First-principles data

1. CdBeSe₂ [Pna2₁, no. 33]: r²SCAN+rVV10 magnetic moment 0.0 μ_B/atom
2. Y10HfN12 [I4mm]: r²SCAN magnetic moment 0.0 μ_B/atom
3. CsNa₃In₄Te₈ [Pccm, no. 49]: r²SCAN+rVV10 magnetic moment 0.0 μ_B/atom
4. MnCr2O5 [Cmcm]: r²SCAN+rVV10 magnetic moment 0.0 μ_B/atom
5. lead chromate [I4₁/a, no. 88]: r²SCAN+U magnetic moment 0.0 μ_B/atom
6. hafnium diarsenide [Pnnm, no. 58]: r²SCAN magnetic moment 0.0 μ_B/atom
7. Li₃Cd₄SbTe₈ [P-4, no. 81]: r²SCAN+rVV10 magnetic moment 0.0 μ_B/atom
8. Ba₃CrNb₃₂O₅₆ [Pm, no. 6]: r²SCAN (remark: the magnetic order is undecided) magnetic moment 0.0 μ_B/atom
9. CuSc₂SbTe₂ [P2/m, no. 10]: r²SCAN+rVV10 magnetic moment 0.0 μ_B/atom
10. B₂SO₆ [C2/m, no. 12]: r²SCAN+rVV10 magnetic moment 0.0 μ_B/atom
11. Cs₄Li₄Cu₂Ga₂Se₅S₃ [P2, no. 3]: r²SCAN magnetic moment 0.0 μ_B/atom
12. tungsten sulfoselenide [P-3m1, no. 164]: HSE06+D3 magnetic moment 0.0 μ_B/atom
13. (CPSF6)(C2PF6)(C2SF6)14 [Pm]: r²SCAN+rVV10 magnetic moment 0.0 μ_B/atom
14. tin disulfide [R-3m, no. 166]: r²SCAN+rVV10 magnetic moment 0.0 μ_B/atom
15. KW₇N₁₂ [P-31m, no. 162]: r²SCAN magnetic moment 0.0 μ_B/atom
16. RbHf4Zr2N7 [R-3m]: r²SCAN magnetic moment 0.0 μ_B/atom
17. In2Ga3AlAs6 [Pc]: r²SCAN+rVV10 magnetic moment 0.0 μ_B/atom
18. AuAl [Pnma, no. 62]: r²SCAN magnetic moment 0.0 μ_B/atom
19. Zr₂CS₂ [P-3m1, no. 164]: r²SCAN magnetic moment 0.0 μ_B/atom
20. BaRu₂Si [Cmcm, no. 63]: r²SCAN+rVV10 magnetic moment 0.0 μ_B/atom
21. Ag₈Cu₈Al₁₆GeS₃₁ [Cm, no. 8]: r²SCANh magnetic moment 0.0 μ_B/atom
22. Ac2GaN3 [P21/c]: r²SCAN+rVV10 magnetic moment 0.0 μ_B/atom
23. Cs₂Ba₃Mo₃Re₂O₂₀ [I-42d, no. 122]: r²SCAN magnetic moment 0.0 μ_B/atom
24. La₃As₂S [Immm, no. 71]: r²SCAN magnetic moment 0.0 μ_B/atom